| Formula | Space group | System | Functional | Remark | Substitution energy E_sub [eV] |
|---|---|---|---|---|---|
| Na2AgP | Cmcm | substitutional cadmium impurity at the sodium site, 1 out of 16 | r²SCAN+rVV10 | - | 1.36 |
| Al6As5Sb | P-4m2 | Te substituting for As (site 3 of 3), 1 in 20 | PET-MAD-S 1.6 (machine-learned potential) | - | 0.29 |
| NaO3Cl | P213 | Sr substituting for Na, 1 in 8 | AM05 | doubtful: it includes the strain energy of another functional's geometry | 0.50 |
| fcc Pt | - | substitutional bismuth impurity, 1 out of 27 | vdW-DF2 | doubtful | 0.36 |
| SnGe4 | Cm | Al substituting for Sn (site 1 of 2), 1 in 6 | DFT (r2SCAN) | - | -0.02 |
| L12 TiAl3 | Pm-3m | Mg substituting for Ti, 1 in 8 | DFT (PBEsol) | - | 1.73 |
| H2FePO5 | C2/c | substitutional manganese impurity at the iron site, 1 out of 4 | DFT (r2SCAN) | not the ground state; doubtful: the cell isn't fully relaxed | -1.36 |
| Ba3Ga5 | P63/mmc | substitutional yttrium impurity at the barium site (18-fold site), 1 out of 12 | DFT (PBEsol) | - | 1.15 |
| ScAlGe | P4/nmm | substitutional hafnium impurity at the scandium site, 1 out of 8 | MS-B86bl | doubtful: it includes the strain energy of another functional's geometry | 0.25 |
| Sr4AuN2I | R-3m | substitutional tellurium impurity at the iodine site, 1 out of 4 | DFT (PBEsol) | - | 1.72 |
| ZrNbV2Ge2 | P4mm | substitutional hafnium impurity at the niobium site, 1 out of 4 | PET-OMat-S (machine-learned potential) | - | -0.45 |
| zeta′-Au5Sn | - | substitutional copper impurity at the gold site (next to 10 Au and 2 Sn), 1 out of 20 | DFT (r2SCAN) | - | 0.06 |
| Nb2O5 | P-1 | Ni substituting for Nb, 1 in 8 | optB88-vdW | doubtful: it includes the strain energy of another functional's geometry | 10.18 |
| Sr3Pd4Bi2Sb2 | P-3m1 | Pb substituting for Bi, 1 in 8 | r²SCAN-L | doubtful: it includes the strain energy of another functional's geometry | -0.07 |
| wurtzite CdTe | - | substitutional silicon impurity at the tellurium site, 1 out of 18 | DFT (r2SCAN) | - | 3.74 |
| Hf5C4O | C2/m | P substituting for C (site 1 of 2), 1 in 12 | DFT (PBEsol) | - | 1.06 |